First-principles data

When the Σ93 (825)[11-2] symmetric tilt grain boundary in fcc Ir is calculated with r2SCAN meta-GGA, the nearest-neighbor Ir-Ir distance (shortest) is 2.48 Å.